[r²SCAN] InGaZnO4 (amorphous, low density, 5.53 g/cm³), O atom (bonded to 3 Ga; 2.78 Å from the defect) at an O vacancy (charge 0; the missing O was bonded to 1 Ga and 3 Zn; nearest metals Zn at 1.7 Å, Ga at 1.8 Å, Zn at 2.2 Å, Zn at 3.3 Å and Zn at 3.5 Å) (remark: not checked against measurements; a learned potential made the glass; with the core hole its sign may differ): initial-state O 1s binding-energy shift (relative to its element's mean in the defect-free film) = -0.13 eV, initial-state O 1s binding-energy shift (relative to the same atom without the defect) = -0.02 eV